Calculated properties

TiHf₂C₃ (No. 164) was studied in r2SCAN, where its DOS within ~0.4 eV of EF equals 0.128 states/eV per atom. Al6AsP2Sb3 (Cm) was studied in PBE0@PBE, where its theoretical band-gap energy equals 1.76 eV.